Crystal	Space group	Theory	E_surf [J/m^2]
AuScSi (100) surface	F-43m, #216	r²SCAN	1.4